Calculated properties

FrAuI2Cl (I4/mmm), (100) surface, 12.2 Å film | DFT-r2SCAN | electron affinity 5.13 eV
Sr5SnSe6 (C2/m), (010) surface, 6.5 Å film | DFT-r2SCAN | electron affinity 2.15 eV
tetragonal Li$_2$Cu$_2$TiS$_4$ (001) surface (I$\bar{4}$2m), 5.6 Å film | DFT-PBEsol | electron affinity 2.03 eV
Al2GaPAs2 (Imm2), (010) surface, 5.9 Å film | revTPSS | electron affinity 4.90 eV
ScAgSe2 (P-3m1), (10-10) surface, 10.0 Å film | DFT (LDA) | electron affinity 4.87 eV
ZrS$_2$, vanadium on the Zr site in a sheet, 6.25% V | HISS (remark: doubtful) | electron affinity 5.62 eV
Pt$_3$TeS$_4$Se, 2D sheet | TASK (remark: doubtful) | electron affinity 3.57 eV
Sr2GeAsSb (P-1), (100) surface, 13.5 Å film | r2SCAN+D3(BJ)-ATM | electron affinity 2.96 eV
rhombohedral Rb$_2$CdSnCl$_6$ (10$\bar{1}$0) surface (R$\bar{3}$), 8.7 Å film | DFT-r2SCAN | electron affinity 3.12 eV
monoclinic Sr$_4$O$_3$F$_2$ (001) surface (C2/m), 15.3 Å film | PBEsol+D3 | electron affinity 0.64 eV
CaLa2ZrO6 (P21/c), (010) surface, 12.0 Å film | DFT (LDA) | electron affinity 2.43 eV
orthorhombic Li$_2$ZrO$_3$ (010) surface (Cmmm), 19.0 Å film | DFT-HSE06 | electron affinity 1.73 eV
trigonal TlCdSbBr$_6$ (11$\bar{2}$0) surface (P312), 10.7 Å film | DFT-PBEsol | electron affinity 4.00 eV
BeZn2SSe2 (Imm2), (100) surface, 7.6 Å film | DFT-r2SCAN | electron affinity 3.11 eV
orthorhombic PBr$_5$ (010) surface (Pbcm), 8.8 Å film | DFT-r2SCAN | electron affinity 4.28 eV
orthorhombic ordered InP$_{0.5}$As$_{0.5}$ (100) surface (Pmn2$_1$), 10.6 Å film | rev-vdW-DF2 | electron affinity 4.35 eV